Task: estimate the DFT-r2SCAN result for Ge6SiO8 (space group F-43m).
Answer: enthalpy of formation -1.53 eV atom⁻¹

Task: estimate the DFT-PBEsol result for Ca2AgSi2 (space group C2/m).
Answer: D_calc 3.81 g/cm3, energy above the lowest-energy combination of other phases 9 meV/atom and D(EF) 0.33 per eV per atom

Task: estimate the r2SCAN+rVV10 result for Mn1 Sb2 Sn1 (space group I-42d, #122).
Answer: maximum on-site magnetic moment 4.23 μ_B, saturation magnetisation μ_0M_s 0.00 T and lowest energy among non-FM spin configurations, referenced to FM -64 meV per magnetic atom

Task: estimate the DFT-r2SCAN result for B7 Si1 Ta1 Ti3 (space group Cmcm, #63) (element: Si).
Answer: γ (most stable face and termination) 1.71 J/m², electron work function for the energetically most favorable surface orientation and termination 4.57 eV and Si fraction of the lowest-energy surface in top view 40 %

Q: What does DFT-r2SCAN give for the (101) brown phase BaNd2CuO5 surface?
A: The ΔE_ads(H2O) at a metal/metalloid cation site is -1.63 eV, the ΔE_ads(CO) at a metal/metalloid cation site is -0.43 eV and the ΔΔE_ads(CO − H2O) at a metal/metalloid ion site is 1.20 eV.

Task: estimate the DFT-r2SCAN result for As8 Hf4 O27 (space group P1, #1).
Answer: enthalpy of formation -2.06 eV atom⁻¹

Task: estimate the DFT-r2SCAN result for Pb3 Sc4 (space group I-43d, #220).
Answer: G-modulus 40 GPa and E 100 GPa

Q: What does DFT-r2SCAN give for Be4 N4 Th1 (space group P4/nbm, #125)?
A: The D_calc is 6.42 g/cm3, the energy above the lowest-energy combination of other phases is 24 meV/atom and the cohesive energy Ec is 5.83 eV atom⁻¹.

Task: estimate the DFT-r2SCAN result for Li2ZnPtTi2O8 (space group P212121).
Answer: D_calc 5.59 g/cm3, energy above the lowest-energy combination of other phases 6 meV/atom and cohesive energy Ec 5.35 eV atom⁻¹

Task: estimate the BEEF-vdW, on RPBE's structures result for the (0001) surface of NbSbS2 (space group R-3m) (slab: large).
Answer: BEEF-vdW adsorption energy of COOH -0.09 eV, BEEF-vdW adsorption energy of HCOO 0.92 eV and E_ads(COOH) − E_ads(HCOO) (BEEF-vdW) -1.01 eV

Task: estimate the DFT-r2SCAN result for B3 Hf6 Pb4 (space group P-3m1, #164).
Answer: D_calc 12.20 g/cm3, energy above the lowest-energy combination of other phases 73 meV/atom, cohesive energy Ec 5.68 eV atom⁻¹ and D(EF) 0.49 per eV per atom

Q: What does DFT-r2SCAN give for the (311) surface of Ca8Ga12O25(O2) (space group Amm2)?
A: The γ_surf is 1.13 J/m².

Q: What does DFT-HSE06 give for Mn15 S16 Sr1 (space group R-3m, #166)?
A: The magnetic moment is 0.16 μB/atom.

Task: estimate the DFT-r2SCAN result for KV2O5 (space group P21/c).
Answer: D_calc 2.82 g/cm3, energy above the lowest-energy combination of other phases 30 meV/atom and cohesive energy Ec 5.62 eV atom⁻¹

Task: estimate the DFT-r2SCAN result for B1 La3 O9 W1 (space group P63, #173).
Answer: D_calc 6.60 g/cm3, energy above the lowest-energy combination of other phases -17 meV/atom and cohesive energy Ec 7.00 eV atom⁻¹

Task: estimate the DFT-r2SCAN result for Ba15 Ir4 O45 Sc16 (space group P1, #1).
Answer: enthalpy of formation -3.14 eV atom⁻¹